First-principles data

r2SCAN predicts that SrY3Mg4 (P4/mmm) has a magnetisation μ0M of 0.014 T and a Fermi-level spin polarization of -11 %. r2SCAN predicts that cubic Y₁₂Ni₆Au (#204) has a ⟨V_Bader⟩(Y) of 19.8 Å^3, a ⟨V_Bader⟩(Ni) of 25.4 Å^3 and a ⟨V_Bader⟩(Au) of 44.3 Å^3. r2SCAN gives rhombohedral SrAg₄In₂Al (#166) an ε2^inter(3 eV) of 8.9 and an ε2^inter(5 eV) of 2.5. r2SCAN predicts that rhombohedral CaNi₃ (#166) has a shear modulus of 53.9 GPa, a Young's modulus of 140 GPa, a negative ratio of transverse to axial strain of 0.30, a ρ of 6.33 g/cm3, a hydrostatic bulk modulus of 116 GPa and a universal elastic anisotropy index of 0.25. r2SCAN+rVV10 predicts that monoclinic LiTl₂ScBr₆ (#14) has a ⟨V_Bader⟩(Li) of 3.9 Å^3, a ⟨V_Bader⟩(Tl) of 31.0 Å^3, a ⟨V_Bader⟩(Sc) of 10.3 Å^3 and a ⟨V_Bader⟩(Br) of 35.3 Å^3. r2SCAN+U+rVV10 gives rhombohedral KFe₃Cl₁₂ (#161) an atomic volume of 32.5 A^3/atom. r2SCAN gives monoclinic lithium yttrium polyphosphate (#15) an EFG tensor eigenvalue Vzz for Li of -0.167 ×10²¹ V/m², a ηQ(Li) of 0.31, a modulus of the lithium nuclear quadrupole coupling e²Qq/h of 0.162 MHz, a Li NQR frequency ν_NQR (highest line) of 0.082 MHz, an EFG tensor eigenvalue Vzz for Y of 3.43 ×10²¹ V/m² and a ηQ(Y) of 0.98. r2SCAN predicts that tetragonal PdAu₂Zn (#139) has an EFG tensor eigenvalue Vzz for Pd of -6.14 ×10²¹ V/m², a ηQ(Pd) of 0.67, a modulus of the palladium nuclear quadrupole coupling e²Qq/h of 97.9 MHz, a Pd NQR frequency ν_NQR (highest line) of 27.4 MHz, an EFG tensor eigenvalue Vzz for Zn of -0.18 ×10²¹ V/m² and a ηQ(Zn) of 0.00. r2SCAN predicts that SrHg (Pm-3m) has a formation enthalpy of -0.58 eV per atom. r2SCAN gives orthorhombic InO₂H (#58) a shear modulus of 74.8 GPa, a Young's modulus of 196 GPa, a negative ratio of transverse to axial strain of 0.31, a ρ of 6.27 g/cm3, a hydrostatic bulk modulus of 176 GPa and a universal elastic anisotropy index of 0.27. In the lab, InO2H (Pmn21) shows a density of 6.25 g/cm³ (X-ray density). r2SCAN predicts that tetragonal Ta₂Fe₅SiB₂ (#127) has an occupation n_5d per Ta atom of 3.9, a Ta 5d-band center vs. EF (occupied states) of -3.37 eV, an occupation n_3d per Fe atom of 7.0, a Fe 3d-band center vs. EF (occupied states) of -2.18 eV, an occupation n_3p per Si atom of 2.9 and a Si 3p-band center vs. EF (occupied states) of -4.61 eV. r2SCAN+U predicts that monoclinic LaCrSbO₆ (#9) has an elastic constant C44 of 56.5 GPa, an elastic constant C55 of 52.3 GPa, an elastic constant C66 of 71.1 GPa, an elastic constant C15 of -25.8 GPa, an elastic constant C25 of 27.2 GPa and an elastic constant C35 of 2.8 GPa. r2SCAN predicts that hexagonal Fe₆Ge₂Si (#189) has a Re(ε) at 633 nm of -4.9 and an imaginary part of the dielectric function at 633 nm of 27. HSE06 predicts that monoclinic BaAg₂SiTe₃S (#8) has a computed direct gap Eg^dir of 1.27 eV, a computed energy gap including spin-orbit interaction of 1.27 eV and a computed lowest direct energy gap with spin–orbit effects of 1.27 eV. r2SCAN predicts that tetragonal In₁₄SnBi (#123) has an atomic volume of 26.9 A^3/atom. r2SCAN+rVV10 predicts that rhombohedral K₃Pu₃GeS₈ (#166) has a valence-band hole effective mass within the ab plane of 2.6 m₀. r2SCAN predicts that orthorhombic Cu₂RhF₆ (#58) has a bulk elastic modulus of 47 GPa. r2SCAN+rVV10 predicts that Na2SnBr5 (Cmcm) has a distance between the nearest tin and bromine atoms of 2.65 angstrom and a distance between the nearest sodium and bromine atoms of 2.85 angstrom. r2SCAN predicts that the 193Ir Mössbauer spectrum of Ca4RhIr (C2/c) has an isomeric shift of iridium referred to Ir metal of 2.19 mm/s. r2SCAN predicts that BaCaAg10 (Pmmm) has an ε2^inter(0.5 eV) of 78, an ε2^inter(0.75 eV) of 32, an ε2^inter(1 eV) of 22, an ε2^inter(1.25 eV) of 17, an ε2^inter(1.5 eV) of 14 and an ε2^inter(2 eV) of 6.4. r2SCAN gives LaCu2Ga5 (Immm) a ρλ along the worst axis of 22.2 ×10⁻¹⁶ Ω m². r2SCAN+rVV10 gives monoclinic C₁₄H₁₂ClCuN₂O₄ (#15) an electron effective mass me* at 3° from the (001) normal of 2.3 m₀, an electron effective mass me* at 3° from a of 4.7 m₀ and an electron effective mass along the b axis of 11 m₀. GW (G0W0@r2SCAN) gives rhombohedral RbTl(SO₄)₂ (#155) a computed bandgap of 5.00 eV. r2SCAN predicts that Zn2ScAsO6 (C2/c) has an elastic constant C44 of 96.5 GPa, an elastic constant C55 of 56.2 GPa, an elastic constant C66 of 23.1 GPa, an elastic constant C15 of -0.7 GPa, an elastic constant C25 of 16.7 GPa and an elastic constant C35 of -26.0 GPa. r2SCAN predicts that rhombohedral Na₆GaF₁₂ (#148) has a computed direct gap Eg^dir of 1.31 eV. r2SCAN gives monoclinic In₂Sn (#12) a volume-normalized absorption cross section of a small nanosphere in water (400–700 nm) of 5.6 μm²/μm³ and a volume-normalized absorption cross section of a small nanosphere in water (700–1350 nm) of 1.6 μm²/μm³. r2SCAN predicts that orthorhombic Hf₃Zr₂Sn (#65) has an atomic volume of 22.3 A^3/atom. r2SCAN predicts that cubic mercury(II) fluoride (#225) has a distance to the convex hull of 0.0 meV atom⁻¹, a cohesive energy per atom of 2.35 eV per atom, a ρ of 9.28 g/cm3 and an energy of formation including the spin-orbit interaction of -1.591 eV per atom. As measured, it has a cohesive energy of 2.25 eV per atom (heats of formation) and a formation enthalpy of -1.46 eV/atom (cubic, 298 K). r2SCAN predicts that Mn2Pd8Al (C2/m) has a mean Bader effective charge QB of Mn of 0.90 e, a mean Bader effective charge QB of Pd of -0.44 e and a mean Bader effective charge QB of Al of 1.75 e. r2SCAN predicts that Er4Pt9Al24 (P-1) has an interstitial electron count per f.u. of 0.52. r2SCAN gives orthorhombic Rh₆CuIn₅ (#65) a L* (CIELAB colour) of 78, an a* value of 0.00, a CIE b* of 5 and a CIELAB chroma of 5. r2SCAN+U gives orthorhombic Mn₂O(PO₄) (#62) a magnetisation μ0M of 1.11 T.